DFT results

With rev-vdW-DF2, we obtain for a two-dimensional structure of orthorhombic YFBr₂ (Immm, orthorhombic) (thickness of 3 layers) an electron affinity χ of 4.05 eV.